Formula	Theory	log10(k_1/s⁻¹), forward step, T = 200 °C	log10(k_1/s⁻¹), forward step, T = 300 °C	log10(k_1/s⁻¹), forward step, T = 400 °C	log10 of the backward rate constant in site⁻¹ s⁻¹ at 300 °C and unit coverages	log10 of the probability of reaction per surface impingement from the gas at 300 °C
surface reaction cyclo[CH(SiI3)CHCHCHCH](ads) → Cp(ads) + SiI3(ads) on Si-terminated IrSi(011) in the b < a < c setting	harmonic transition-state theory on RPBE//rev-vdW-DF2	2.2	4.4	5.9	-2.2	-12.1